At the DFT (PBEsol) level, Ni substituting for Ta in D022 TaAl3 (I4/mmm) (1 in 9) shows an energy of substitution of 0.92 eV.
According to DFT (PBEsol), Cl substituting for C in Cr23C6 (Fm-3m) (1 in 6) has an energy of substitution of 3.02 eV.
At the DFT-LDA level, a gallium atom occupying a scandium lattice site (GaSc) in rock-salt scandium monosulfide (Fm-3m) (1/16 substitution) (remark: doubtful: it includes the strain energy of another functional's geometry) shows an energy of substitution of 3.32 eV.
At the r2SCAN meta-GGA level, a gold atom occupying a palladium lattice site (AuPd) (site 2 of 3) in Y-Sc-Pd compound YSc4Pd5 (P4/mmm) (1/20 substitution) shows an energy of substitution of 0.03 eV.
According to AM05, a platinum atom occupying a tin lattice site (PtSn) in Mn-Co-Sn compound MnCo2Sn (Fm-3m) (1/8 substitution) (remark: doubtful: it includes the strain energy of another functional's geometry) has an energy of substitution of 1.18 eV.
At the rMS-RPBEl level, a platinum atom occupying a vanadium lattice site (Pt_V) in L12 VCo3 (1/8 substitution) shows an energy of substitution of 2.17 eV.
At the BEEF-vdW level, C substituting for As in Sb2AsS2 (C2/m) (1 in 6) shows an energy of substitution of 3.05 eV.
At the PET-MAD-S 1.6 (machine-learned potential) level, a boron atom occupying a carbon lattice site (BC) in Mg2Ti4CN (P-3m1) (1/4 substitution) shows an energy of substitution of 1.55 eV.
At the r2SCAN meta-GGA level, a carbon atom occupying a nitrogen lattice site (CN) in Zr3SnN (zirconium tin nitride) (Cmcm) (1/6 substitution) shows an energy of substitution of 1.57 eV.
At the AM05 level, a cadmium atom occupying a molybdenum lattice site (CdMo) in cubic BaMoO3 (1/8 substitution) (remark: doubtful: it includes the strain energy of another functional's geometry) shows an energy of substitution of 2.56 eV.
At the MS-B86bl level, a phosphorus atom occupying a sulfur lattice site (PS) (site 1 of 2) in Cd5S3Se2 (Cm) (1/9 substitution) (remark: doubtful: it includes the strain energy of another functional's geometry) shows an energy of substitution of 2.23 eV.
At the vdW-DF2 level, a silver atom occupying a cadmium lattice site (AgCd) (site 3 of 3) in Rb2Cd5As4 (rubidium cadmium arsenide) (Cmcm) (1/20 substitution) shows an energy of substitution of 0.63 eV.